orthorhombic Al<sub>4</sub>HfTiO<sub>10</sub> (Amm2), under biaxial strain of +2.4% in the (001) plane / LAK / theoretical minimum direct band gap 3.805 eV